Simulation summary

## Sc + Rb system (two neutral atoms in free space), spin-polarized (unrestricted), lowest state found
scalar-relativistic Hartree-Fock results
remark: unlike r2SCAN's
2M_S at R = 1.2 Å: 2

## amorphous In-Ga-Zn-O (In:Ga:Zn = 1:3:2), Zn atom (bonded to 4 O at 1.92 to 2.08 Å), defect-free quenched configuration #1
HSE06 on r2SCAN geometries results
remark: such values missed their lab check; a learned potential made the glass
⁶⁷Zn NQCC (C_Q): 23.6 MHz

## Mo(321) with adsorbed CH₂NH
RPBE//rev-vdW-DF2 results
remark: the same calculation in rev-vdW-DF2 missed its lab check
chemisorption or physisorption energy (negative if bound): -1.85 eV
formation energy relative to CH₄(g), NH₃(g) and H₂(g): 0.61 eV

## initially bare CoSi2(111), ending in a Si-Co-Si trilayer, after adsorbing 24.6 H per nm², removal of one surface atom as CoH(g), 1.10 nm² cell
RPBE//r2SCAN+rVV10 results
remark: not checked against measurements; a rebuilt layer, which a real surface needn't reach; an upper bound
removal energy of the most easily removed site found, with surface species providing any ligands: 3.82 eV